First-principles data

Calculations on the reaction CHC* → CH* + C* on Ru(0001) precovered with 3.9 CO per nm² (A = 1.02 nm²) with r2SCAN+rVV10//rev-vdW-DF2 (remark: the same calculation in rev-vdW-DF2 missed its lab check on clean surfaces' barriers) yield an activation barrier from the adsorbed reactant of 1.10 eV, a reverse activation barrier from the separately adsorbed products of 1.35 eV and an energy of the transition state less that on the clean surface, both relative to the gas of 0.16 eV.

With optB88-vdW//rev-vdW-DF2, we obtain for the reaction Ni(cyclo[CCHCHCHCH])* → Ni* + cyclo[CCHCHCHCH]* on Ni/Si-terminated NiSi(111) (remark: the same calculation in rev-vdW-DF2 missed its lab check; the saddle is mainly another motion than the bond's breaking) an activation barrier from the adsorbed reactant of 0.84 eV.

Calculations on the reaction CNH2* → CNH* + H* on Si-terminated TaSi2(10-12) with rev-vdW-DF2 (remark: this method missed its lab check; the surface itself rearranges) yield an activation barrier from the adsorbed reactant of 1.01 eV.

With rev-vdW-DF2, we obtain for the reaction Ta(NH)F3* → TaF3* + NH* on N-terminated ε-TaN(10-11) (remark: this method missed its lab check; the saddle has no imaginary mode on a rigid slab) an activation barrier from the adsorbed reactant of 0.68 eV.

With r2SCAN+rVV10//rev-vdW-DF2, we obtain for the decomposition of surface-bound RhCl(CO) to surface-bound Rh(CO) and chlorine adatom on Rh(111) (remark: the same calculation in rev-vdW-DF2 missed its lab check; the slab's lower magnetic state isn't used) an activation barrier from the adsorbed reactant of 0.44 eV.

Calculations on CH<sub>3</sub>C(CH<sub>2</sub>)CH<sub>2</sub>* → TMM* + H* on the Mo(111) surface (tmm: trimethylenemethane) with RPBE//rev-vdW-DF2 yield an activation barrier from the adsorbed reactant of 0.46 eV.

With rev-vdW-DF2, we obtain for the reaction Ni(CH2CHCH)* → Ni* + CH2CHCH* on Al/Ni-terminated NiAl(110) precovered with 6.4 Al(CH3) per nm² (A = 0.94 nm²) (remark: this method missed its lab check on clean surfaces' barriers; the layer rearranges into a higher form than its reference, and a lower one may exist; an adsorbed state may be short-lived; the barrier may be far too high, as the path may not begin at the reactant's lowest pose; the saddle has no imaginary mode on a rigid slab; the barrier may be too low, as DFT didn't follow the whole path) an activation barrier from the adsorbed reactant of 1.02 eV and a reverse activation barrier from the separately adsorbed products of 1.33 eV.

Calculations on the reaction Co(tmeda)* → Co* + tmeda* on Si-terminated CoSi2(111) precovered with 16.1 Si per nm² (1.12 nm² cell, tmeda: tetramethylethylenediamine) with r2SCAN+rVV10//rev-vdW-DF2 (remark: the same calculation in rev-vdW-DF2 missed its lab check on clean surfaces' barriers) yield an activation barrier from the adsorbed reactant of 1.40 eV, a reverse activation barrier from the separately adsorbed products of 0.76 eV and an energy of the transition state less that on the clean surface, both relative to the gas of 1.59 eV.

Calculations on dissociation of adsorbed SiCl<sub>3</sub>I into adsorbed SiCl<sub>2</sub>I and an adsorbed Cl atom on Ni-terminated δ-Ni<sub>2</sub>Si(100) (axes b < a < c) with RPBE//rev-vdW-DF2 (remark: the saddle is mainly another motion than the bond's breaking) yield an activation barrier from the adsorbed reactant of 0.43 eV and an energy of the transition state relative to the gas-phase reactant of 0.21 eV.

Calculations on the reaction W(CH3)4* → W(CH3)3* + CH3* on W(110) with RPBE//rev-vdW-DF2 yield an activation barrier from the adsorbed reactant of 0.04 eV.

Calculations on the reaction Mo(NH3)* → Mo* + NH3* on Mo/N-terminated β-Mo2N(001) with rev-vdW-DF2 (remark: this method missed its lab check) yield an activation barrier from the adsorbed reactant of 0.75 eV.

Calculations on Si(CH<sub>3</sub>)(CHCH<sub>2</sub>)* dissociation into SiCHCH<sub>2</sub>* and CH<sub>3</sub>* on Cu(111) with r2SCAN+rVV10//rev-vdW-DF2 (remark: the same calculation in rev-vdW-DF2 missed its lab check) yield an activation barrier from the adsorbed reactant of 1.32 eV.

Calculations on the reaction BH2N(C(CH3)(NCH3))(CH3)* → Me-amd* + BH2* on Ir(111) (Me-amd: N,N'-dimethylacetamidinate) with RPBE//rev-vdW-DF2 (remark: a bond is so stretched that an adsorbate may be little more than its pieces; only an estimate, as no saddle converged; further bonds break past the saddle) yield an activation barrier from the adsorbed reactant of 0.46 eV.

Calculations on CHOH* decomposition to HCO* + H* on the Si termination of C49-TiSi<sub>2</sub>(021) in the a < c < b cell setting with rev-vdW-DF2 (remark: this method missed its lab check) yield an activation barrier from the adsorbed reactant of 0.38 eV.

With optB88-vdW//rev-vdW-DF2, we obtain for SiF<sub>3</sub>CH<sub>3</sub>(ads) → SiF<sub>2</sub>CH<sub>3</sub>(ads) + F(ads) on Si-terminated NiSi<sub>2</sub>(111) (remark: the same calculation in rev-vdW-DF2 missed its lab check) an activation barrier from the adsorbed reactant of 1.17 eV and an energy of the transition state relative to the gas-phase reactant of 0.82 eV.

Calculations on Ti(NH<sub>3</sub>)Cl<sub>2</sub>* → Ti(HCl)(NH<sub>2</sub>)Cl* on N/Ti-terminated TiN(100) with rev-vdW-DF2 (remark: this method missed its lab check) yield an activation barrier from the adsorbed reactant of 1.63 eV.